DFT results

Task: estimate the HISS result for interstitial H near the interface of Si3N4 on the polar faces of Al0.25Ga0.75N (5.8 Å into the Al0.25Ga0.75N from interface 2, the N face, (000-1), of Al0.25Ga0.75N against Si3N4, bonded to 1 N at charge +1, bonded to 3 Al at charge -1) (remark: one site in one model; shallow levels aren't counted; its depth differs with its charge).
Answer: stable defect charge at EF − EV = 0, with EV that of Al₀.₂₅Ga₀.₇₅N 1 e and equilibrium charge state with EF at the conduction band edge of Al₀.₂₅Ga₀.₇₅N -1 e

Q: What does HISS give for an N dangling bond (backed by three Al) with O in place of the N near the interface of Al2O3 on Al0.25Ga0.75N(0001) (at a depth of 1.3 Å in Al₀.₂₅Ga₀.₇₅N, measured from interface 2 between its N face (0001̄) and Al₂O₃) (remark: one site in one model; shallow levels aren't counted)?
A: The stable defect charge at EF − EV = 0, with EV that of Al₀.₂₅Ga₀.₇₅N is 1 e and the equilibrium charge state with EF at the conduction band edge of Al₀.₂₅Ga₀.₇₅N is 0.00 e.

Task: estimate the HISS result for a Ga dangling bond (backed by three N) with added F near the interface of SiO2 on the polar faces of Al0.25Ga0.75N (0.5 Å from interface 1 on the Al₀.₂₅Ga₀.₇₅N side, metal-face Al₀.₂₅Ga₀.₇₅N(0001) in contact with SiO₂) (remark: one site in one model; shallow levels aren't counted; a lower structure may be missing; the passivant doesn't stay bonded at the defect; the defect moves or rebonds away from this site).
Answer: stable defect charge at EF − EV = 0, with EV that of Al₀.₂₅Ga₀.₇₅N 0.00 e and equilibrium charge state with EF at the conduction band edge of Al₀.₂₅Ga₀.₇₅N -1 e